Simulation summary

With PBE0-D3(BJ)//ωB97X-D3(BJ), we obtain for Cl-atom loss on electron ionization of gaseous InCl2(OH2) (products: InCl(OH2)⁺ + Cl + 2 e⁻) (remark: not checked against measurements) a thermochemical threshold Eth(0 K) of 10.66 eV. Calculations on the gas-phase dissociative ionization e⁻ + GeEt3Cl → GeEt3 + Cl⁺ + 2 e⁻ with PBE0-D3(BJ)//ωB97X-D3(BJ) (remark: not checked against measurements) yield a thermochemical threshold Eth(0 K) of 17.46 eV. Calculations on the gas-phase ion-pair formation e⁻ + SiH3(OMe) → SiH3⁻ + OCH3⁺ (rearranged) + e⁻ with CCSD(T)//ωB97X-D3(BJ) (remark: not checked against measurements) yield a thermochemical threshold Eth(0 K) of 10.50 eV. Calculations on the gas-phase dissociative electron attachment e⁻ + Ge(NHMe)4 → Ge(NHMe)3⁻ + NHMe with B2GP-PLYP-D3(BJ)//ωB97X-D3(BJ) (remark: not checked against measurements) yield a thermochemical threshold Eth(0 K) of 1.88 eV.